Calculated properties

In experiments on bulk Pd0.5Co0.5 (alloy), the band gap is 0 eV (metallic, no gap). With GAM, we obtain for CoPd(11-20) (P-6m2, hexagonal) (6.6 Å slab) a calculated E_gap of 0.00 eV.
Calculations on Br6Cs2Tc(110) (Fm-3m, cubic) (7.4 Å slab) with hybrid DFT (HSE06) yield a calculated E_gap of 0.00 eV.